Computed values

ZnAlSiN₃ (No. 4) by PET-MAD-S 1.6 (machine-learned potential) -> formation enthalpy -1.22 eV atom⁻¹